{"formula": "Si2N2O (disilicon dinitride oxide)", "sg": "Cmc21, no. 36", "case": "Cu_Si, charge -1, spin 1, about C1 symmetry, nucleus: N with 2 Si at 1.69 Å and 1 Cu at 1.89 Å, 1.89 Å from the atom with the most spin", "xc": "HSE06", "local p-channel spin population (PAW-sphere projection) [electrons]": 0.218}
{"formula": "4H-carborundum", "sg": "P63mc, no. 186", "case": "V_C-B_Si associate, 4H polytype, charge -1, on the C site with 4 Si at 1.88 to 1.90 Å and the Si site with 4 C at 1.88 to 1.89 Å, atom: C with 1 B at 1.63 Å and 3 Si at 1.90 to 1.92 Å, 1.6 Å from the defect", "xc": "HSE06 ΔSCF on r2SCAN geometries", "remark": "such values missed their lab check", "C 1s XPS chemical shift vs. the equivalent site in the defect-free crystal [eV]": -0.17, "ΔE_B(C 1s) relative to the perfect-crystal C site average [eV]": -0.20}
{"formula": "polar orthorhombic Hf0.5Zr0.5O2 (space group Pca2_1) with 6.25% of the cations replaced by Nb and 3.12% of the anions replaced by N", "case": "no applied stress, random alloy modelled by one Hf15Zr15Nb2O62N2 SQS, single-domain, axis convention: 1 the longest axis, 3 parallel to P on the fluorite-referenced branch", "xc": "HSE06", "remark": "not checked against measurements", "C11 [GPa]": 346, "C22 [GPa]": 410, "C33 [GPa]": 409, "C23 [GPa]": 131, "C13 [GPa]": 96, "C12 [GPa]": 127}
{"formula": "rutile-type TiO2 with 4 Sc and 4 Sb substituted on the Ti sublattice per 8-formula-unit cell", "case": "lowest arrangement found, stress-free, space group Cmmm", "xc": "HSE06 on r2SCAN+rVV10 geometries", "remark": "not checked against measurements", "computed E_g [eV]": 3.48}
{"formula": "hydroxyl-covered alpha-Al2O3(0001) with 15.3 OH groups per square nanometer in bridging positions", "case": "etch step *Al + *OH + HCl(g) + H2O(g) → *Al-Cl + H2O(g) + H2O(g) (HCl turning OH into H2O, with H2O as the proton's relay), lateral cell area of 1.37 nm²", "xc": "r2SCAN+rVV10", "product-state length of the new Al-Cl bond [Å]": 2.43}
{"formula": "Cu3Pd", "sg": "Pm-3m", "case": "superlattice intrinsic stacking fault on (111), with a shift of 1/3[-1-12]", "xc": "r2SCAN", "remark": "rough", "normal displacement across the fault (positive for expansion) [Å]": -0.02}
{"formula": "wurtzite AlN alloyed with Mg and Zr at 16.7% and 16.7% of the cation sites, respectively", "case": "(0001) film, equibiaxial strain -2%, one SQS realization (Al32Mg8Zr8N48), single polarization domain", "xc": "LDA", "remark": "not checked against measurements", "C11 [GPa]": 314, "C12 [GPa]": 157, "C13 [GPa]": 129, "C33 [GPa]": 270, "C44 [GPa]": 80}
{"formula": "gas-phase ion-pair formation e⁻ + SiEt(OMe)2 → Si(OMe)2⁺ + C2H5⁻ + e⁻", "xc": "r2SCAN-D4//ωB97X-D3(BJ)", "remark": "not checked against measurements", "thermochemical threshold at 0 K [eV]": 10.30}
{"formula": "V_O in a-In-Zn-O (In:Zn = 1:3)", "case": "mean across samples", "xc": "HSE06", "remark": "a learned potential made the glass; not checked against measurements", "percolation threshold energy for long-range hopping above the most stable site, charge state +2 [eV]": 1.36}
{"formula": "decomposition of surface-bound Ru(OH) to surface-bound RuO and hydrogen adatom on Ru(0001)", "xc": "r2SCAN+rVV10//rev-vdW-DF2", "remark": "this method puts whole depositions too far uphill", "reaction energy at infinite separation of the adsorbed species [eV]": 0.12}
{"formula": "the gas-phase reaction InMe2(dmae) → InMe2 + dmae", "case": "dmae: 2-dimethylaminoethoxo", "xc": "ωB97M(2)//PBE0-D3(BJ)", "remark": "not checked against measurements", "bond dissociation enthalpy (BDE) at 298 K [kJ/mol]": 406.8}
{"formula": "gaseous BCl(OEt)", "case": "name: chloro(ethoxo)boron", "xc": "ωB97M-V without VV10//ωB97X-D3(BJ)", "remark": "not checked against measurements", "isotropic static electronic polarizability [Å³]": 9.33}
{"formula": "aqueous [Zn(CH4N2S)(H2O)5]²⁺", "case": "octahedral, singlet, ligand bound by 1 S; ligand, in any protonation state: thiourea", "xc": "B3LYP-D4/C-PCM with no outer waters", "largest harmonic wavenumber [cm-1]": 3830}
{"formula": "bare Si0.5Ge0.5(100), with buckled dimers (p(2×2)) versus amorphous SiO2 with 4.1 OH per nm²", "case": "initial uptake of SiCl4 with no inhibitor, gas-phase precursor at a pressure of 10 Pa", "xc": "transition-state theory on rev-vdW-DF2//r2SCAN+rVV10 (no better than guessing on published processes)", "remark": "this method missed its lab check on sticking probabilities; first steps on ideal surfaces, not a film's selectivity; one patch of a glass that a learned potential made; the reference surface relaxed to a lower form; the slab has a lower form; this approach missed its lab check on selectivity; uptake on bare SiGe is rough", "log10 of the uptake rate on bare SiGe over that on SiO2 (400 °C)": 5.2}
{"formula": "aqueous [MnF2(H2O)4]⁺/[MnF2(H2O)4] redox couple", "xc": "LC-ωPBE-D3(BJ)/SMD//B3LYP-D4 with no outer waters and a literature proton hydration energy", "remark": "the same calculation in ωB97M-V/SMD missed its lab check; the method's mean absolute error on like measurements is 0.44 V", "standard reduction potential vs. SHE [V]": 0.70}
{"formula": "ZnO (zinc monoxide)", "case": "Na_Zn, q = -1, without phonon-carrier scattering, orientational average", "xc": "HSE06 (partly with r2SCAN force constants) + T-matrix and Boltzmann transport", "remark": "the same calculation in r2SCAN missed its lab check on dopants that give free carriers; the defect's scattering is probably a little low", "critical defect density n_c for a 10% loss of lattice thermal conductivity (LTC) at 300 K [cm⁻³]": 5.3e+19, "critical defect density n_c for a 50% loss of lattice thermal conductivity (LTC) at 300 K [cm⁻³]": 6.6e+20}